compound & space group & case & method & remark & result \\
\hline
Cd1 Hg2 S1 Te2 & Imm2 & gold atom occupying a mercury lattice site (next to 4 Te), substitution level 1/10 & PET-OMat-S (machine-learned potential) & - & substitution energy 0.38 eV \\
In1 O1 Y3 & P6$_{3}$/mmc & neutral hydrogen interstitial, supercell size: 30 atoms, reference: pure elements & SevenNet-0 (machine-learned potential) & - & formation energy -0.96 eV \\
Al3 As1 Ga2 Sb4 & Cm & (010) surface plane, thickness t = 8.6 Å & DFT-HSE06 & - & ionization energy 5.26 eV \\
Be1 Cu1 Ga1 Se3 & Cm & (010) surface plane, thickness t = 7.7 Å & DFT-HSE06 & - & surface energy 0.35 J/m2 \\
Ag1 Cu1 In2 S4 & I$\bar{4}$2m & (100) surface plane, thickness t = 5.6 Å & DFT-PBEsol & - & ionization energy 5.80 eV \\
Nb3Pd & Cmmm & (010) surface, 4.4 Å film & r2SCAN+SOC & - & surface energy 2.16 J/m2 \\
SrNiF4 & - & (010) film, about 7 Å thick (on the ordered crystal's own axes) & DFT-HSE06 & not the ground state & ionization energy 8.15 eV \\
Al1 Co1 Gd3 S7 & P6$_{3}$ & neutral antisite cobalt on the gadolinium sublattice, 24 atoms/cell & DFT-PBEsol & - & net spin moment of the cell 37 μB; largest spin moment on one atom 6.928 μB \\
In1 Ni3 Se2 Sn1 & R$\bar{3}$m & - & HSEsol & - & density of states within about 0.4 eV of the Fermi level 0.306 states/eV per atom \\
SnSi5 & Cmc21 & neutral Sn interstitial, 36-atom cell, Sn-rich & DFT-HSE06 & doubtful: it includes the strain energy of another functional's geometry & formation energy 1.72 eV \\
In4AlAs5 & I-4 & Ga substituting for In, 1 in 16 & GW (G0W0 from r2SCAN) & - & calculated widest gap near the Fermi level 0.756 eV; calculated gap between filled and empty levels 0.756 eV \\
In1 Nb2 Rh2 & I4/mmm & - & DFT-r2SCAN & - & calculated band gap 0.00 eV \\